First-principles data

formula  space group  case  theory  remark  result
CoSi  P213  freestanding (111) thin film (t = 1.77 nm), 28 atomic layers, unlike faces with the top one Co-terminated and cut 0.71 Å above the next Si layer, 300 K, current along [10-1], by projection on atomic spheres  r2SCAN  magnetic here, unlike the bulk, perhaps spuriously; functionals differ widely on its moments  fraction of the ballistic conductance carried by layer 13 from the top (Co) 2.5 %; fraction of the ballistic conductance carried by layer 14 from the top (Si) 0.4 %; fraction of the ballistic conductance carried by layer 15 from the top (Co) 6.7 %; fraction of the ballistic conductance carried by layer 16 from the top (Si) 0.2 %; fraction of the ballistic conductance carried by layer 17 from the top (Co) 1.6 %; fraction of the ballistic conductance carried by layer 18 from the top (Si) 0.4 %
Ni2Al3  P-3m1  free-standing 1.8 nm thick (10-10) film, 16 atomic layers, both faces Al-terminated, 300 K, current along [1-210], by projection on atomic spheres  r2SCAN  -  fraction of the ballistic conductance carried by layer 1 from the top (Al) 1.3 %; ballistic conductance projected onto layer 2 from the top (Al + Ni), normalized to the total 7.4 %; ballistic conductance projected onto layer 3 from the top (Al + Ni), normalized to the total 8.9 %; fraction of the ballistic conductance carried by layer 4 from the top (Al) 0.8 %; ballistic conductance projected onto layer 5 from the top (Al + Ni), normalized to the total 10.2 %; ballistic conductance projected onto layer 6 from the top (Al + Ni), normalized to the total 10.5 %
AlIr  Pm-3m  freestanding (111) thin film (t = 0.43 nm), 5 atomic layers, both faces Al-terminated, 300 K, current along [10-1], by projection on atomic spheres  r2SCAN  -  fraction of the ballistic conductance carried by layer 1 from the top (Al) 8.8 %; fraction of the ballistic conductance carried by layer 3 from the top (Al) 6.9 %
AlRu  Pm-3m  isolated [110] nanowire with a diameter of 1.83 nm, made, 84 atoms per repeat, as Al42Ru42, 300 K, current along the wire, by projection on atomic spheres  r2SCAN  magnetic here, unlike the bulk, perhaps spuriously; functionals differ widely on its moments; the k-mesh may miscount a channel  ballistic conductance fraction at undercoordinated sites 46.0 %
ZrSi2  Cmcm  free-standing 0.84 nm thick (110) film, 14 atomic layers, both faces Si-terminated and cut 0.37 Å above the next Si layer, 300 K, current along [001], by projection on atomic spheres  r2SCAN  -  fraction of the ballistic conductance carried by layer 1 from the top (Si) 7.9 %; fraction of the ballistic conductance carried by layer 2 from the top (Si) 5.7 %; fraction of the ballistic conductance carried by layer 3 from the top (Si) 8.0 %; fraction of the ballistic conductance carried by layer 4 from the top (Zr) 11.2 %; fraction of the ballistic conductance carried by layer 5 from the top (Zr) 11.4 %; fraction of the ballistic conductance carried by layer 6 from the top (Si) 4.0 %
Co  P63/mmc  freestanding (0001) thin film (t = 1.19 nm), 6 atomic layers, with 9.6 H atoms/nm² adsorbed in an ordered layer on the top face, 300 K, current along [11-20], by projection on atomic spheres  PBEsol  -  G_layer/G_total (ballistic, layer 6 from the top) 18.9 %
Pt2Si  I4/mmm  freestanding (001) thin film (t = 1.89 nm), 13 atomic layers, both faces Si-terminated, 300 K, current along [010], by projection on atomic spheres  r2SCAN  -  fraction of the ballistic conductance carried by layer 1 from the top (Si) 4.7 %; fraction of the ballistic conductance carried by layer 2 from the top (Pt) 14.6 %; fraction of the ballistic conductance carried by layer 3 from the top (Si) 1.2 %; fraction of the ballistic conductance carried by layer 4 from the top (Pt) 13.9 %; fraction of the ballistic conductance carried by layer 5 from the top (Si) 1.6 %; fraction of the ballistic conductance carried by layer 6 from the top (Pt) 13.4 %
HfSi2  Cmcm  isolated [001] nanowire with a diameter of 0.82 nm, made, 12 atoms per repeat, as Hf4Si8, 300 K, current along the wire, by projection on atomic spheres  r2SCAN  magnetic here, unlike the bulk, perhaps spuriously; functionals differ widely on its moments; another spin state competes  ballistic conductance fraction at undercoordinated sites 87.0 %
OsSi  Pm-3m  isolated [110] nanowire with a diameter of 0.97 nm, made, 24 atoms per repeat, as Os12Si12, 300 K, current along the wire, by projection on atomic spheres  r2SCAN  -  ballistic conductance fraction at undercoordinated sites 90.0 %